1. Ti5Si3(0001) contact on Si0.5Ge0.5(111) with B at the Ge or Si site of the interface, sheet concentration of 1.88×10¹⁴ atoms/cm²: HSE06 (remark: another sort of site lies lower; the contact is strongly strained; an idealized interface; the same calculation in r2SCAN failed its lab check) energy relative to the main interface site (in place of Si, in the interior of Si0.5Ge0.5) 1.50 eV, energy relative to the main interface site (in place of Si, in the third atomic layer of Si0.5Ge0.5) 0.83 eV, energy relative to the main interface site (in place of Si, in the second atomic layer of Ti5Si3) 0.00 eV, energy relative to the main interface site (in place of Si, in the interior of Ti5Si3) 2.30 eV
2. ZrO2 with a largely disordered Lu3Ag overlayer, interfacial oxygen 7 nm⁻²: r²SCAN (remark: a learned potential made the glass; this method failed its lab check) effective work function 3.388 eV
3. InAs–Ga0.25Al0.75Sb heterointerface, strained to InAs (110): HSE06 with spin–orbit coupling electron barrier from the first layer into the second 1.354 eV, hole barrier from the first layer into the second -0.368 eV, calculated first layer's gap 0.300 eV, calculated second layer's gap 1.286 eV
4. Ba0.5Ca0.5Zr0.5Ti0.5O3–PbTiO3 heterointerface, strained to Ba0.5Ca0.5Zr0.5Ti0.5O3 (001): a dielectric-dependent hybrid with spin–orbit coupling (remark: this method failed a lab check: barrier for electrons) electron barrier from the first layer into the second -0.803 eV
5. hexagonal Cr2AlC (0001) grown on hexagonal BeO (11-20): r2SCAN+rVV10 shortest distance across 2.07 Å, interface dipole 1.45 eV
6. rock-salt MgO (100) grown on tetragonal Pb2ZrTiO6 (110) [perovskite (100)]: r2SCAN+rVV10 work of separation 2.03 J/m², shortest distance across 2.10 Å, interface dipole -0.31 eV
7. cubic LaNi2 (100)/monoclinic SrSiO3 (11-1): r2SCAN+rVV10 with HSE06 band edges (remark: this method failed a lab check: a barrier's change between two metals on one substrate) electron barrier 1.04 eV, hole barrier 5.41 eV
8. HfO2 with a largely disordered CdTl overlayer, interfacial oxygen 7 nm⁻²: r²SCAN (remark: a learned potential made the glass) work function of the parted electrode 4.663 eV
9. tetragonal ZnSnP2 (110) grown on cubic CdS (110): r2SCAN+rVV10 work of separation 1.42 J/m², shortest distance across 2.37 Å, interface dipole -0.01 eV
10. WSi2/Si (111) Schottky junction, with Be segregation: r2SCAN with HSE06 band edges (remark: this method failed its lab check) electron barrier 0.76 eV, hole barrier 0.36 eV
11. Ta0.7Al0.3O2.2/GaN interface: r²SCAN (remark: a learned potential made the glass) insulator density 5.950 g/cm³, insulator's optical permittivity 3.362
12. V3Rh/AlGaSb2 (110) Schottky junction: r2SCAN with HSE06 band edges (remark: this method failed its lab check) electron barrier 0.34 eV, hole barrier 0.51 eV
13. Pnma Ir2Si(100) on Fm-3m BaTe(100): r2SCAN+rVV10 with HSE06 band edges (remark: this method failed a lab check: a barrier's change between two metals on one substrate) electron barrier 0.76 eV, hole barrier 1.28 eV
14. cubic GaN (110) grown on monoclinic Ga2O3 (100): r2SCAN+rVV10 work of separation 1.52 J/m², shortest distance across 1.98 Å, interface dipole 0.71 eV
15. antimony selenide (Sb2Se3) (#62): HSE06 calculated band gap with spin-orbit coupling 1.34 eV [experiment: band gap 1.2 eV (orthorhombic, 0 K, approximate)]
16. tetragonal InGaAs2 (001) [zincblende (100)]/loellingite FeAs2 (101) junction: r2SCAN+rVV10 with HSE06 band edges valence offset (film less substrate) -0.02 eV, conduction offset (film less substrate) -0.79 eV